Simulation summary

compound & symmetry & case & functional & remark & result \\
\hline
tetragonal PbTiO3 & P4mm & Er substituting for Ti, 1 in 8 & HSE06 & doubtful & theoretical largest spacing between adjacent energy levels near the Fermi level 3.017 eV; net spin magnetization integrated over the cell 3.5 μB; largest on-site spin moment 2.956 μB \\
RuO2 & Pa-3 & Pd substituting for Ru, 1 in 8 & r²SCAN & - & DOS within ~0.4 eV of EF 0.478 states/eV per atom \\
Fe1 Ge3 & No. 2 & neutral vacancy on the Ge sublattice (site 3 of 3), iron-rich, 32 atoms/cell & r²SCAN+rVV10 & doubtful: it includes the strain energy of another functional's geometry & E_form 1.62 eV \\
Cl2 Lu2 Pb1 & No. 166 & isolated sheet, 2-layer slab & r²SCAN+D3(BJ) & - & electron affinity χ 3.33 eV \\
(110)-oriented B1 Ga1 Mn1 surface & No. 65 & d_slab = 11.1 Å & PBEsol & - & DOS within ~0.2 eV of EF 0.375 states/eV per atom; spin polarization near the Fermi level 21.14 %; largest on-site spin moment 2.311 μB \\
B2 Fe5 Si1 & No. 140 & C dopant on a B site, 1 out of 8 & HSE06 & doubtful: the cell isn't fully relaxed & DOS within ~0.4 eV of EF 0.285 states/eV per atom; spin polarization near the Fermi level -30.16 %; net spin magnetization integrated over the cell 53.84 μB; largest on-site spin moment 2.983 μB \\
(11-20)-oriented Cs4 H5 K1 surface & No. 166 & d_slab = 4.3 Å & N12-SX & - & electron affinity χ 0.75 eV \\
B1 Ca1 Co2 P1 & No. 107 & - & SevenNet-l3i5 (machine-learned potential) & - & lowest optical phonon frequency at Γ (imaginary shown as negative) 139.2 cm⁻¹ \\
linzhiite (FeSi₂) & - & (110)-oriented surface, d_slab = 5.7 Å & PBEsol & - & surface energy σ 2.11 J/m2 \\
Al1 Ga1 In4 N6 & No. 146 & - & DD-r²SCANH & - & theoretical largest spacing between adjacent energy levels near the Fermi level 1.685 eV; theoretical HOMO-LUMO gap 1.685 eV \\
Hf1 S2 Se2 V1 & No. 8 & isolated sheet, 1 ML & r²SCAN+D3(BJ) & - & DOS within ~0.2 eV of EF 0.258 states/eV per atom; spin polarization near the Fermi level 64.41 %; largest on-site spin moment 1.343 μB \\
B1 Mg1 & No. 166 & neutral B interstitial, calculated in a cell of 52 atoms & PBEsol & - & DOS within ~0.4 eV of EF 0.232 states/eV per atom \\
Hf4 S10 Zr1 & No. 12 & As dopant on a S site (site 1 of 5), 5% As-doped & TASK & - & theoretical largest spacing between adjacent energy levels near the Fermi level 1.198 eV; theoretical HOMO-LUMO gap 0.000 eV \\
Ba2 O6 Ru1 Sr1 & No. 148 & F dopant on an O site, 1 out of 18 & HSE03 & not the ground state & DOS within ~0.4 eV of EF 0.048 states/eV per atom; spin polarization near the Fermi level 98.62 %; net spin magnetization integrated over the cell 7 μB; largest on-site spin moment 1.695 μB \\
(110)-oriented Cu2 Ga1 Ti3 surface & No. 123 & d_slab = 7.9 Å & r²SCAN & - & electron work function 3.99 eV \\
(010)-oriented Mg1 Pd4 Pt1 surface & No. 65 & d_slab = 5.8 Å & HSE06 & - & electron work function 5.02 eV \\